Calculated properties

crystal  system  functional  remark  Fermi-referenced Ru 3d5/2 XPS binding energy calibrated to a single measured peak [eV]  Ru 3d5/2 binding energy shift relative to the substrate peak [eV]
clean (0001) surface of ruthenium  surface Ru atom (bonded to H and 9 Ru; level with the adsorbate-free surface's top heavy atom; one of 2 alike) beside the adsorbed product of the step C5H5* → C5H4* + H* (earlier: Cp is adsorbed alone), adsorption density 0.99 nm⁻²  PBEsol ΔSCF on r2SCAN+rVV10 geometries  its lab check passed, but had no case like this; the product may have lower forms  279.71  -0.28